Relaxed structures from a DFT study of a Ge dangling bond (backed by three Ge) near the interface of GeO2 on Ge(001)

They can include metastable forms and reference structures, such as a clean host or a free molecule. Learned potentials proposed many of the starting structures, and made any amorphous part.

A reaction's end (Ge124H6O63), relaxed in r2SCAN:
193
Lattice="11.3532 0 0 0 11.3532 0 0.4811 -0.3806 28.5721" pbc="T T T"
O 5.01 4.827 0.107
H 4.359 9.276 0.058
O 5.789 0.571 0.586
O 3.163 2.827 0.82
O 8.577 8.228 0.789
H 11.151 5.421 1.019
Ge 7.214 1.369 1.309
Ge 2.029 7.435 1.279
Ge 9.761 9.473 1.307
Ge 1.97 1.649 1.435
Ge 4.283 4.027 1.511
Ge 10.184 4.354 1.527
Ge 3.865 9.163 1.482
Ge 7.453 7.108 1.659
Ge 8.607 11.19 2.644
Ge 2.945 5.634 2.742
Ge 0.197 8.397 2.651
Ge 3.057 11.176 2.697
Ge 0.184 2.747 2.754
Ge 5.92 2.788 2.828
Ge 5.736 8.352 2.856
Ge 8.747 5.592 3.023
Ge 10.075 1.26 4.087
Ge 1.528 9.877 4.143
Ge 4.494 1.253 4.152
Ge 1.557 4.195 4.189
Ge 7.191 9.86 4.164
Ge 7.265 4.167 4.314
Ge 4.399 6.903 4.275
Ge 10.222 7.044 4.261
Ge 3.028 2.724 5.528
Ge 8.713 2.687 5.599
Ge 2.964 8.419 5.577
Ge 8.684 8.46 5.56
Ge 0.121 11.253 5.588
Ge 5.818 5.541 5.711
Ge 0.208 5.582 5.681
Ge 5.859 11.253 5.653
Ge 1.581 1.331 6.965
Ge 10.111 4.136 7.026
Ge 7.278 7.03 7
Ge 4.409 9.817 7.012
Ge 10.075 9.843 7.041
Ge 7.29 1.306 7.055
Ge 4.401 4.096 7.067
Ge 1.613 7.001 7.073
Ge 2.992 -0.094 8.393
Ge 0.193 2.732 8.434
Ge 8.678 5.589 8.396
Ge 0.151 8.408 8.448
Ge 5.846 8.412 8.44
Ge 8.685 -0.102 8.488
Ge 5.852 2.704 8.464
Ge 3.018 5.563 8.483
Ge 7.263 4.193 9.818
Ge 1.605 9.829 9.824
Ge 4.403 1.289 9.859
Ge 10.135 1.319 9.871
Ge 1.588 4.138 9.892
Ge 4.459 6.984 9.886
Ge 10.078 6.976 9.862
Ge 7.244 9.83 9.89
Ge 8.72 2.821 11.208
Ge 0.223 -0.12 11.261
Ge 5.786 -0.131 11.299
Ge 3.023 2.715 11.306
Ge 5.855 5.543 11.303
Ge 11.503 5.566 11.278
Ge 3.036 8.441 11.264
Ge 8.651 8.385 11.295
Ge 7.196 1.454 12.534
Ge 1.604 7.001 12.633
Ge 1.646 1.244 12.725
Ge 4.437 4.133 12.75
Ge 10.108 4.161 12.736
Ge 7.235 6.967 12.739
Ge 10.177 9.768 12.65
Ge 4.381 9.834 12.804
Ge 8.818 0.128 13.738
Ge 11.576 2.678 14.067
Ge 2.955 5.571 14.081
Ge 0.265 8.379 14.137
Ge 5.84 2.691 14.187
Ge 8.684 5.595 14.155
Ge 5.724 8.301 14.175
Ge 3.018 -0.096 14.316
H 7.557 10.575 14.331
Ge 10.093 1.272 15.435
Ge 1.642 4.077 15.492
Ge 10.203 6.943 15.542
Ge 7.256 4.176 15.564
Ge 4.215 6.986 15.644
Ge 7.053 9.712 15.665
Ge 1.59 9.762 15.746
Ge 4.612 1.171 15.752
Ge 9.178 8.916 16.543
Ge 10.896 10.736 16.719
Ge 8.939 2.916 16.807
Ge 3.367 2.983 16.907
Ge 11.384 5.255 16.88
Ge 5.621 5.449 16.889
Ge 6.334 0.075 17.258
O 10.122 4.101 17.341
Ge 3.005 8.436 17.337
O 4.487 4.232 17.53
H 0.634 5.665 18.203
O 6.365 6.448 18.166
O 8.457 8.78 18.174
O 10.744 0.109 18.345
O 8.471 2.17 18.344
O 2.505 2.459 18.37
Ge 4.817 9.803 18.375
O 2.134 7.456 18.623
O 3.883 11.042 19.257
O 10.713 7.469 19.375
O 6.71 3.898 19.55
Ge 6.345 7.218 19.746
Ge 9.215 8.353 19.686
O 5.506 8.744 19.654
O 1.091 9.752 19.707
Ge 8.221 3.026 19.837
Ge 0.986 8.012 19.835
Ge 11.037 10.776 19.917
Ge 2.579 2.952 20.044
O 9.588 4.037 20.209
O 3.813 4.159 20.294
O 1.083 3.755 20.42
O 7.96 7.424 20.444
O 9.697 9.813 20.538
Ge 5.477 4.404 20.71
Ge 3.926 0.218 20.904
O 11.435 0.746 20.946
O 5.615 6.132 20.926
O 2.815 1.552 21.058
O 8.011 1.904 21.157
O 5.559 0.7 21.319
Ge 10.942 3.908 21.302
O 1.277 7.605 21.512
O 3.468 10.232 21.916
Ge 6.537 1.908 22.104
O 10.904 5.442 22.088
O 5.856 3.525 22.177
Ge 11.206 1.103 22.641
O 10.685 2.764 22.591
O 5.678 8.418 22.587
Ge 0.439 6.739 22.795
O 10.02 0.003 23.241
Ge 4.407 9.5 23.183
O 3.39 2.812 23.583
O 10.457 7.571 23.621
O 1.256 0.967 23.68
O 6.959 1.523 23.737
O 7.71 6.438 23.711
Ge 6.117 7.188 23.784
O 1.706 6.247 23.905
H 3.91 3.523 23.976
O 4.679 6.145 23.975
O 3.22 8.626 24.12
O 5.011 10.824 24.157
Ge 2.088 2.219 24.577
Ge 9.246 6.738 24.609
Ge 3.19 6.937 24.56
O 7.914 10.356 24.638
Ge 6.548 0.1 24.65
Ge 9.513 -0.272 24.898
O 0.995 3.543 24.88
O 10.046 5.254 25.1
O 6.032 8.245 25.192
O 10.486 9.794 25.547
H 9.495 0.977 25.752
O 2.798 1.502 26.005
Ge 11.241 4.313 25.971
O 8.746 7.641 26.04
O 6.407 0.684 26.296
O 3.09 6.71 26.294
Ge 7.102 8.024 26.54
O 1.709 10.169 26.488
O 10.382 3.009 26.782
O 11.795 7.724 26.903
Ge 11.522 9.444 26.88
Ge 2.653 0.147 27.077
O 0.858 5.104 27.207
O 6.398 6.616 27.291
Ge 1.729 6.63 27.422
O 6.918 9.466 27.515
O 4.194 10.773 27.484
O 8.124 4.357 27.647
Ge 5.935 10.941 27.56
Ge 9.36 3.228 28.203
Ge 6.954 5.412 28.44
O 10.801 9.919 28.409
O 1.772 0.659 28.501
O 8.605 1.655 28.51

A reaction's end (Ge124H6O63), relaxed in r2SCAN:
193
Lattice="11.3532 0 0 0 11.3532 0 0.4811 -0.3806 28.5721" pbc="T T T"
H 4.352 9.265 0.049
O 5.018 4.806 0.103
O 5.787 0.566 0.577
O 3.169 2.811 0.815
O 8.586 8.216 0.782
H 11.15 5.409 1.01
Ge 7.218 1.356 1.3
Ge 2.037 7.42 1.276
Ge 9.769 9.456 1.316
Ge 1.969 1.636 1.423
Ge 4.288 4.01 1.508
Ge 10.186 4.341 1.519
Ge 3.867 9.15 1.476
Ge 7.459 7.096 1.649
Ge 8.606 11.174 2.641
Ge 0.184 2.732 2.746
Ge 2.949 5.618 2.737
Ge 0.201 8.376 2.652
Ge 3.054 11.161 2.686
Ge 5.924 2.771 2.823
Ge 5.74 8.338 2.846
Ge 8.748 5.578 3.016
Ge 4.492 1.235 4.142
Ge 10.075 1.246 4.079
Ge 1.529 9.863 4.138
Ge 1.557 4.18 4.182
Ge 7.19 9.843 4.161
Ge 7.266 4.152 4.309
Ge 4.402 6.891 4.266
Ge 10.222 7.026 4.258
Ge 3.027 2.706 5.518
Ge 8.714 2.671 5.593
Ge 2.967 8.405 5.568
Ge 8.682 8.441 5.557
Ge 0.118 11.238 5.579
Ge 5.855 11.237 5.647
Ge 5.819 5.528 5.703
Ge 0.207 5.564 5.676
Ge 1.576 1.316 6.956
Ge 7.289 1.289 7.046
Ge 10.108 4.119 7.022
Ge 7.278 7.01 7.002
Ge 4.406 9.802 7.008
Ge 10.072 9.828 7.033
Ge 4.402 4.079 7.053
Ge 1.613 6.987 7.061
Ge 2.984 -0.108 8.384
Ge 0.187 2.713 8.429
Ge 8.677 5.565 8.401
Ge 0.15 8.392 8.435
Ge 5.846 8.399 8.434
Ge 5.855 2.693 8.453
Ge 3.013 5.54 8.465
Ge 8.681 11.233 8.482
Ge 4.401 1.278 9.838
Ge 7.27 4.16 9.828
Ge 1.591 9.821 9.816
Ge 10.129 1.302 9.868
Ge 1.581 4.123 9.881
Ge 4.454 6.957 9.864
Ge 10.081 6.963 9.852
Ge 7.245 9.813 9.888
Ge 8.707 2.77 11.231
Ge 3.022 8.412 11.229
Ge 0.196 -0.144 11.262
Ge 5.781 -0.133 11.279
Ge 3.02 2.7 11.287
Ge 5.857 5.531 11.287
Ge 11.5 5.548 11.273
Ge 8.668 8.373 11.288
Ge 7.215 1.378 12.571
Ge 1.592 6.999 12.623
Ge 1.64 1.231 12.698
Ge 4.43 4.123 12.726
Ge 10.106 4.141 12.732
Ge 7.237 6.957 12.717
Ge 4.395 9.783 12.743
Ge 10.13 9.794 12.671
Ge 8.617 -0.07 13.885
Ge 11.559 2.634 14.064
Ge 3.017 5.628 14.061
Ge 8.662 5.572 14.144
Ge 11.581 8.37 14.115
Ge 2.984 -0.186 14.238
Ge 5.85 2.698 14.154
Ge 5.815 8.371 14.16
Ge 10.052 1.222 15.368
Ge 1.55 4.208 15.396
Ge 7.248 9.934 15.37
Ge 4.768 0.931 15.543
Ge 10.126 6.981 15.532
Ge 7.255 4.147 15.582
Ge 4.276 7.054 15.633
Ge 1.564 9.736 15.728
H 3.779 1.898 16.547
Ge 9.129 8.964 16.545
Ge 10.896 10.744 16.714
Ge 8.956 2.865 16.79
Ge 11.301 5.315 16.867
Ge 5.66 5.495 16.884
Ge 3.112 3.348 17.077
Ge 6.405 0.029 17.179
O 10.124 4.077 17.313
Ge 3.008 8.46 17.33
O 4.526 4.263 17.561
H 0.61 5.67 18.18
O 6.419 6.431 18.191
O 8.406 8.815 18.172
O 10.858 0.157 18.331
O 8.508 2.138 18.345
Ge 4.865 9.8 18.324
O 2.3 2.749 18.507
O 2.129 7.484 18.62
O 3.977 11.089 19.2
O 10.713 7.545 19.332
O 6.826 3.925 19.587
O 5.51 8.745 19.635
Ge 9.216 8.423 19.666
Ge 8.313 3.002 19.839
Ge 6.385 7.242 19.753
Ge 0.986 8.044 19.836
O 1.129 9.786 19.788
Ge 11.079 10.831 19.916
Ge 2.609 3.02 20.219
O 9.74 3.949 20.175
O 3.936 4.135 20.315
O 7.991 7.478 20.456
O 9.704 9.89 20.497
Ge 5.59 4.416 20.747
O 1.231 3.859 20.845
Ge 3.998 0.213 20.863
O 5.683 6.147 20.947
O 11.422 0.816 20.953
O 2.851 1.513 21.042
O 8.084 1.893 21.168
O 5.614 0.723 21.302
Ge 10.944 3.912 21.436
O 1.245 7.559 21.496
O 3.532 10.212 21.849
Ge 6.608 1.902 22.11
O 5.952 3.529 22.212
O 10.783 5.463 22.177
O 5.71 8.412 22.579
Ge 11.192 1.101 22.665
O 10.604 2.745 22.685
Ge 0.406 6.745 22.812
O 10.061 -0.063 23.246
Ge 4.429 9.491 23.152
O 3.398 2.831 23.559
O 1.271 0.983 23.664
O 7.01 1.492 23.739
O 7.716 6.427 23.718
O 10.457 7.606 23.661
Ge 6.124 7.176 23.778
O 1.695 6.252 23.896
H 3.926 3.535 23.955
O 4.675 6.142 23.95
O 3.224 8.623 24.073
O 5.02 10.822 24.125
Ge 3.187 6.939 24.537
Ge 6.558 0.074 24.643
Ge 2.104 2.231 24.563
Ge 9.247 6.739 24.623
O 7.917 10.323 24.632
Ge 9.514 -0.299 24.898
O 1.012 3.555 24.874
O 10.055 5.261 25.116
O 6.021 8.229 25.189
O 10.458 9.775 25.592
H 9.487 0.972 25.72
O 2.825 1.505 25.982
Ge 11.254 4.312 25.972
O 8.733 7.624 26.058
O 6.408 0.662 26.286
O 3.097 6.721 26.273
Ge 7.087 8.007 26.543
O 1.7 10.19 26.457
O 10.395 3.002 26.777
O 0.461 7.725 26.912
Ge 11.535 9.444 26.896
Ge 2.657 0.154 27.059
O 0.876 5.1 27.204
O 6.383 6.598 27.292
Ge 1.748 6.627 27.417
O 6.906 9.45 27.516
O 4.188 10.766 27.474
O 8.127 4.342 27.636
Ge 5.93 10.929 27.556
Ge 9.365 3.214 28.194
Ge 6.957 5.395 28.433
O 10.841 9.914 28.437
O 1.773 0.671 28.478
O 8.61 1.64 28.499

A reaction's end (Ge124H6O63), relaxed in r2SCAN:
193
Lattice="11.3532 0 0 0 11.3532 0 0.4811 -0.3806 28.5721" pbc="T T T"
O 5.007 4.821 0.106
H 4.349 9.278 0.055
O 5.786 0.57 0.578
O 3.16 2.823 0.82
O 8.576 8.226 0.787
H 11.145 5.423 1.017
Ge 7.211 1.364 1.305
Ge 2.03 7.43 1.278
Ge 9.76 9.47 1.311
Ge 1.965 1.646 1.433
Ge 4.28 4.023 1.51
Ge 10.18 4.353 1.525
Ge 3.861 9.163 1.48
Ge 7.451 7.107 1.654
Ge 8.602 11.186 2.645
Ge 2.944 5.631 2.741
Ge 0.196 8.393 2.65
Ge 3.051 11.174 2.696
Ge 0.18 2.747 2.752
Ge 5.92 2.786 2.824
Ge 5.734 8.351 2.852
Ge 8.744 5.592 3.021
Ge 4.492 1.253 4.145
Ge 10.071 1.258 4.083
Ge 1.524 9.875 4.143
Ge 1.554 4.194 4.187
Ge 7.187 9.856 4.166
Ge 7.263 4.165 4.312
Ge 4.398 6.903 4.271
Ge 10.22 7.043 4.26
Ge 3.028 2.722 5.522
Ge 8.712 2.686 5.596
Ge 2.963 8.419 5.574
Ge 8.682 8.456 5.561
Ge 0.114 11.252 5.585
Ge 5.855 11.256 5.65
Ge 5.817 5.543 5.707
Ge 0.206 5.582 5.678
Ge 1.579 1.329 6.956
Ge 10.11 4.136 7.022
Ge 7.277 7.027 7.004
Ge 4.403 9.823 7.007
Ge 10.07 9.842 7.041
Ge 7.29 1.304 7.052
Ge 4.4 4.097 7.06
Ge 1.611 7.002 7.07
Ge 2.977 -0.098 8.392
Ge 0.196 2.731 8.424
Ge 8.679 5.583 8.4
Ge 0.151 8.409 8.445
Ge 5.848 8.429 8.429
Ge 8.681 -0.103 8.491
Ge 5.853 2.708 8.457
Ge 3.017 5.562 8.477
Ge 4.399 1.29 9.838
Ge 7.272 4.177 9.824
Ge 1.589 9.833 9.836
Ge 10.149 1.314 9.862
Ge 1.584 4.137 9.888
Ge 4.454 7.004 9.862
Ge 10.079 6.979 9.856
Ge 7.241 9.831 9.9
Ge 8.736 2.794 11.211
Ge 0.198 -0.129 11.281
Ge 5.761 -0.124 11.293
Ge 3.019 2.702 11.292
Ge 5.877 5.588 11.264
Ge 11.501 5.566 11.274
Ge 3.027 8.442 11.261
Ge 8.671 8.394 11.296
Ge 7.261 1.369 12.528
Ge 1.59 7.009 12.634
Ge 1.635 1.247 12.726
Ge 4.407 4.208 12.67
Ge 10.112 4.157 12.733
Ge 7.241 6.991 12.735
Ge 10.121 9.813 12.694
Ge 4.387 9.816 12.8
Ge 8.596 -0.07 13.926
Ge 6.056 2.947 13.966
Ge 11.566 2.672 14.071
Ge 2.974 5.612 14.085
Ge 8.702 5.616 14.143
Ge 11.577 8.373 14.123
Ge 5.802 8.376 14.194
Ge 2.958 -0.166 14.301
H 5.103 1.888 14.826
Ge 10.074 1.222 15.361
Ge 7.214 9.941 15.422
Ge 1.633 4.106 15.461
Ge 7.321 4.22 15.626
Ge 4.257 7.027 15.634
Ge 10.179 6.968 15.569
Ge 1.547 9.724 15.754
Ge 4.367 0.927 16.042
Ge 9.119 8.947 16.55
Ge 10.878 10.734 16.726
Ge 8.99 2.857 16.789
Ge 3.278 2.994 16.939
Ge 11.376 5.263 16.879
Ge 5.607 5.447 16.894
Ge 6.355 0.008 17.259
O 10.144 4.072 17.322
Ge 2.998 8.422 17.338
O 4.535 4.142 17.473
H 0.632 5.639 18.21
O 6.328 6.399 18.214
O 8.4 8.779 18.178
O 10.802 0.139 18.346
O 8.489 2.137 18.327
O 2.382 2.57 18.412
Ge 4.837 9.754 18.374
O 2.123 7.437 18.62
O 3.917 11.039 19.226
O 10.696 7.485 19.344
O 6.782 3.9 19.569
Ge 9.203 8.371 19.671
O 5.484 8.709 19.682
O 1.102 9.741 19.722
Ge 8.276 2.994 19.825
Ge 6.351 7.199 19.779
Ge 0.972 8 19.825
Ge 11.06 10.784 19.914
Ge 2.602 2.979 20.096
O 9.678 3.965 20.174
O 3.892 4.142 20.246
O 7.971 7.428 20.453
O 9.698 9.834 20.51
O 1.179 3.817 20.631
Ge 5.538 4.382 20.724
Ge 3.962 0.202 20.879
O 11.458 0.746 20.957
O 2.866 1.544 21.048
O 5.666 6.105 20.981
O 8.054 1.873 21.146
O 5.6 0.658 21.301
Ge 10.954 3.894 21.361
O 1.244 7.565 21.497
O 3.485 10.218 21.886
Ge 6.578 1.865 22.089
O 10.831 5.431 22.138
O 5.884 3.475 22.18
O 10.651 2.734 22.625
O 5.681 8.403 22.581
Ge 11.208 1.082 22.654
Ge 0.409 6.727 22.8
O 10.041 -0.044 23.24
Ge 4.407 9.486 23.165
O 3.389 2.822 23.582
O 10.443 7.577 23.634
O 1.267 0.964 23.682
O 6.995 1.478 23.721
O 7.701 6.419 23.716
Ge 6.108 7.169 23.778
O 1.687 6.242 23.9
H 3.922 3.518 23.985
O 4.664 6.132 23.966
O 3.211 8.616 24.094
O 5.011 10.81 24.141
Ge 3.176 6.93 24.547
Ge 6.553 0.068 24.642
Ge 2.091 2.222 24.576
Ge 9.235 6.73 24.615
O 7.915 10.32 24.637
Ge 9.512 -0.299 24.895
O 0.991 3.542 24.875
O 10.04 5.253 25.113
O 6.016 8.229 25.185
O 10.477 9.775 25.564
H 9.486 0.963 25.731
O 2.802 1.507 26.005
Ge 11.24 4.308 25.973
O 8.731 7.629 26.045
O 6.407 0.667 26.282
O 3.084 6.71 26.283
Ge 7.086 8.013 26.536
O 1.703 10.175 26.48
O 10.382 3.003 26.784
O 11.797 7.722 26.921
Ge 11.525 9.442 26.891
Ge 2.65 0.149 27.074
O 0.86 5.097 27.207
O 6.383 6.607 27.291
Ge 1.732 6.624 27.423
O 6.903 9.455 27.511
O 4.188 10.773 27.48
O 8.119 4.351 27.645
Ge 5.93 10.936 27.555
Ge 9.357 3.223 28.202
Ge 6.949 5.407 28.438
O 10.81 9.921 28.421
O 1.768 0.661 28.497
O 8.604 1.649 28.507

A reaction's end (Ge124H6O63), relaxed in r2SCAN:
193
Lattice="11.3532 0 0 0 11.3532 0 0.4811 -0.3806 28.5721" pbc="T T T"
O 5.005 4.827 0.105
H 4.35 9.274 0.057
O 5.784 0.571 0.583
O 3.157 2.827 0.818
O 8.57 8.228 0.785
H 11.14 5.427 1.018
Ge 7.207 1.371 1.309
Ge 2.023 7.438 1.28
Ge 9.753 9.474 1.305
Ge 1.964 1.65 1.435
Ge 4.276 4.028 1.51
Ge 10.177 4.358 1.528
Ge 3.858 9.166 1.481
Ge 7.445 7.11 1.657
Ge 8.597 11.19 2.645
Ge 2.937 5.634 2.741
Ge 0.188 8.398 2.651
Ge 3.049 11.178 2.698
Ge 0.175 2.748 2.753
Ge 5.911 2.789 2.828
Ge 5.728 8.354 2.855
Ge 8.738 5.594 3.023
Ge 10.066 1.261 4.085
Ge 1.518 9.88 4.143
Ge 4.485 1.254 4.154
Ge 1.548 4.196 4.19
Ge 7.18 9.859 4.167
Ge 7.256 4.167 4.315
Ge 4.39 6.905 4.273
Ge 10.213 7.045 4.263
Ge 3.018 2.723 5.529
Ge 8.704 2.687 5.599
Ge 2.955 8.421 5.576
Ge 8.672 8.457 5.563
Ge 0.108 11.254 5.587
Ge 5.808 5.544 5.71
Ge 0.198 5.581 5.683
Ge 5.848 11.254 5.658
Ge 1.567 1.332 6.966
Ge 10.1 4.134 7.03
Ge 7.268 7.026 7.007
Ge 4.394 9.819 7.016
Ge 10.06 9.845 7.039
Ge 7.281 1.308 7.058
Ge 4.391 4.1 7.064
Ge 1.604 7.003 7.072
Ge 2.97 -0.095 8.397
Ge 0.181 2.731 8.441
Ge 8.666 5.578 8.406
Ge 5.839 8.416 8.44
Ge 11.488 8.407 8.44
Ge 8.676 -0.1 8.493
Ge 5.842 2.712 8.463
Ge 3.009 5.564 8.482
Ge 4.388 1.297 9.846
Ge 7.259 4.177 9.838
Ge 1.572 9.831 9.827
Ge 10.127 1.316 9.884
Ge 1.579 4.141 9.894
Ge 4.455 6.982 9.883
Ge 10.07 6.974 9.857
Ge 7.234 9.833 9.893
Ge 8.702 2.789 11.238
Ge 3.008 8.433 11.241
Ge 0.192 -0.131 11.287
Ge 5.77 -0.113 11.284
Ge 3.015 2.72 11.304
Ge 5.854 5.547 11.308
Ge 11.492 5.569 11.282
Ge 8.656 8.388 11.289
Ge 7.194 1.411 12.572
Ge 1.596 7.005 12.636
Ge 1.632 1.252 12.719
Ge 4.427 4.145 12.748
Ge 10.096 4.162 12.738
Ge 7.235 6.986 12.736
Ge 10.112 9.796 12.686
Ge 4.347 9.846 12.754
Ge 8.595 -0.053 13.881
Ge 11.558 2.669 14.068
Ge 2.963 5.588 14.092
Ge 0.26 8.405 14.125
Ge 5.72 8.358 14.133
Ge 5.848 2.71 14.172
Ge 8.673 5.599 14.166
Ge 3.036 -0.071 14.3
Ge 7.008 10.085 15.281
Ge 10.027 1.244 15.354
Ge 1.681 4.031 15.477
Ge 10.304 6.854 15.525
Ge 7.269 4.165 15.58
Ge 4.246 7.017 15.638
Ge 4.662 1.178 15.743
H 8.216 8.958 15.659
Ge 1.625 9.777 15.727
Ge 9.491 8.821 16.701
Ge 10.977 10.829 16.71
Ge 8.956 2.878 16.804
Ge 3.404 2.973 16.91
Ge 11.446 5.175 16.897
Ge 5.642 5.461 16.884
Ge 6.387 0.05 17.239
O 10.146 4.061 17.337
Ge 3.012 8.445 17.33
O 4.485 4.261 17.523
H 0.643 5.634 18.227
O 6.4 6.431 18.177
O 8.479 8.818 18.156
O 10.789 0.176 18.342
Ge 4.839 9.799 18.339
O 8.481 2.152 18.35
O 2.519 2.469 18.366
O 2.113 7.479 18.612
O 3.937 11.062 19.227
O 10.699 7.536 19.353
O 6.72 3.885 19.55
O 5.508 8.743 19.636
Ge 6.345 7.22 19.745
Ge 9.2 8.408 19.706
O 1.095 9.789 19.71
Ge 8.235 3.02 19.835
Ge 0.982 8.048 19.831
Ge 11.051 10.825 19.914
Ge 2.594 2.949 20.043
O 9.601 4.034 20.2
O 3.827 4.159 20.294
O 1.097 3.747 20.423
O 7.955 7.466 20.451
O 9.688 9.88 20.524
Ge 5.491 4.4 20.709
Ge 3.956 0.216 20.88
O 5.633 6.128 20.928
O 11.438 0.784 20.957
O 2.836 1.542 21.044
O 8.033 1.91 21.168
O 5.582 0.7 21.316
Ge 10.954 3.915 21.297
O 1.26 7.642 21.508
O 3.491 10.223 21.882
O 10.913 5.467 22.048
Ge 6.553 1.91 22.107
O 5.868 3.525 22.179
O 10.696 2.793 22.606
O 5.687 8.414 22.58
Ge 11.206 1.127 22.656
Ge 0.436 6.753 22.787
O 10.018 0.026 23.247
Ge 4.414 9.499 23.165
O 3.393 2.819 23.581
O 10.45 7.575 23.615
O 1.258 0.978 23.688
O 6.964 1.524 23.742
O 7.711 6.435 23.711
Ge 6.119 7.186 23.782
O 1.707 6.255 23.887
H 3.917 3.53 23.969
O 4.678 6.147 23.971
O 3.223 8.63 24.102
O 5.013 10.825 24.14
Ge 6.547 0.097 24.646
Ge 2.097 2.227 24.583
Ge 9.246 6.738 24.61
Ge 3.188 6.943 24.552
O 7.914 10.355 24.631
Ge 9.509 -0.267 24.902
O 1.008 3.552 24.892
O 10.056 5.257 25.089
O 6.034 8.247 25.188
O 10.484 9.797 25.542
H 9.485 0.977 25.764
O 2.812 1.503 26.005
Ge 11.242 4.317 25.975
O 8.746 7.639 26.041
O 6.402 0.678 26.293
O 3.084 6.717 26.285
Ge 7.1 8.022 26.539
O 1.704 10.175 26.482
O 10.378 3.013 26.782
O 11.794 7.729 26.896
Ge 11.519 9.449 26.879
Ge 2.654 0.147 27.076
O 0.853 5.112 27.212
O 6.394 6.613 27.286
Ge 1.728 6.638 27.422
O 6.917 9.463 27.515
O 4.191 10.766 27.48
O 8.119 4.359 27.645
Ge 5.932 10.937 27.559
Ge 9.355 3.229 28.204
Ge 6.948 5.412 28.439
O 10.796 9.92 28.408
O 1.77 0.66 28.498
O 8.599 1.657 28.509
